Computed values

According to DFT-r2SCAN, Zr3CoGa3 (C2/m) has a 4d-projected electron count per Zr site in the occupied bands of 3.0, a band center ε_4d − EF of occupied Zr states of -1.66 eV, a 3d-projected electron count per Co site in the occupied bands of 7.8, a band center ε_3d − EF of occupied Co states of -2.09 eV, a 4s-projected electron count per Ga site in the occupied bands of 1.1 and a band center ε_4s − EF of occupied Ga states of -6.73 eV.
At the r2SCAN+rVV10 level, NaYP2Se6 (#2) shows a 4d-projected electron count per Y site in the occupied bands of 1.7, a 3p-projected electron count per P site in the occupied bands of 3.0, a 4p-projected electron count per Se site in the occupied bands of 4.5 and an occupied Se 4p band center relative to the valence band maximum of -2.24 eV.
According to r2SCAN+rVV10, CH4O2N2 (#19) has a 2p-projected electron count per N site in the occupied bands of 3.7 and an occupied N 2p band center relative to the valence band maximum of -6.03 eV.
At the DFT-r2SCAN level, HfCu5Al7 (#44) shows a 5d-projected electron count per Hf site in the occupied bands of 3.4, a band center ε_5d − EF of occupied Hf states of -2.49 eV, a 3d-projected electron count per Cu site in the occupied bands of 9.7, a band center ε_3d − EF of occupied Cu states of -4.27 eV, a 3p-projected electron count per Al site in the occupied bands of 2.4 and a band center ε_3p − EF of occupied Al states of -4.41 eV.
At the DFT-r2SCAN level, Mg3In2Sn (#65) shows a 5p-projected electron count per Sn site in the occupied bands of 3.4 and a band center ε_5p − EF of occupied Sn states of -2.98 eV.
At the DFT-r2SCAN level, La5AlSi2O13 (#6) shows a 5d-projected electron count per La site in the occupied bands of 1.1, an occupied La 5d band center relative to the valence band maximum of -2.48 eV, a 4f-projected electron count per La site in the occupied bands of 0.2, an occupied La 4f band center relative to the valence band maximum of -1.57 eV, a 3p-projected electron count per Al site in the occupied bands of 0.6 and an occupied Al 3p band center relative to the valence band maximum of -2.62 eV.
According to DFT-r2SCAN, CaPd2Ga2 (#139) has a 4d-projected electron count per Pd site in the occupied bands of 9.3, a band center ε_4d − EF of occupied Pd states of -3.48 eV, a 4s-projected electron count per Ga site in the occupied bands of 1.3, a band center ε_4s − EF of occupied Ga states of -6.72 eV, a 4p-projected electron count per Ga site in the occupied bands of 2.4 and a band center ε_4p − EF of occupied Ga states of -2.87 eV.
According to DFT-r2SCAN, HoFe2Ge2 (#139) has a 4p-projected electron count per Ge site in the occupied bands of 3.2 and a band center ε_4p − EF of occupied Ge states of -3.48 eV.
At the DFT-r2SCAN level, Fr3Pt2O4 (#63) shows a 5d-projected electron count per Pt site in the occupied bands of 8.2, an occupied Pt 5d band center relative to the valence band maximum of -2.78 eV, a 2p-projected electron count per O site in the occupied bands of 5.0 and an occupied O 2p band center relative to the valence band maximum of -3.68 eV.
At the DFT-r2SCAN level, CaBeF4 (I41/amd) shows a 2p-projected electron count per F site in the occupied bands of 5.7 and an occupied F 2p band center relative to the valence band maximum of -1.37 eV.
At the r2SCAN+rVV10 level, AgCd2GaTe4 (#121) shows a 4d-projected electron count per Ag site in the occupied bands of 9.9, an occupied Ag 4d band center relative to the valence band maximum of -3.66 eV, a 4d-projected electron count per Cd site in the occupied bands of 10, an occupied Cd 4d band center relative to the valence band maximum of -8.57 eV, a 4s-projected electron count per Ga site in the occupied bands of 1.1 and an occupied Ga 4s band center relative to the valence band maximum of -7.28 eV.
According to DFT-r2SCAN, HoPd2Si2 (#139) has a 5d-projected electron count per Ho site in the occupied bands of 2.1, a band center ε_5d − EF of occupied Ho states of -2.74 eV, a 4d-projected electron count per Pd site in the occupied bands of 9.3, a band center ε_4d − EF of occupied Pd states of -4.00 eV, a 3p-projected electron count per Si site in the occupied bands of 2.9 and a band center ε_3p − EF of occupied Si states of -3.74 eV.
According to r2SCAN+rVV10, Cd3PCl3 (#164) has a 4d-projected electron count per Cd site in the occupied bands of 10, an occupied Cd 4d band center relative to the valence band maximum of -7.29 eV, a 3p-projected electron count per P site in the occupied bands of 4.5, an occupied P 3p band center relative to the valence band maximum of -0.80 eV, a 3p-projected electron count per Cl site in the occupied bands of 5.7 and an occupied Cl 3p band center relative to the valence band maximum of -2.59 eV.
According to DFT-r2SCAN, PuMnBe2H8 (#162) has a 1s-projected electron count per H site in the occupied bands of 1.0 and an occupied H 1s band center relative to the valence band maximum of -5.43 eV.
At the DFT-r2SCAN level, BaTi2TeO8 (C2/m) shows a 5p-projected electron count per Te site in the occupied bands of 1.2, an occupied Te 5p band center relative to the valence band maximum of -5.37 eV, a 2p-projected electron count per O site in the occupied bands of 5.0 and an occupied O 2p band center relative to the valence band maximum of -1.85 eV.
At the DFT-r2SCAN level, La2AgAl5 (#63) shows a 3p-projected electron count per Al site in the occupied bands of 2.1 and a band center ε_3p − EF of occupied Al states of -2.96 eV.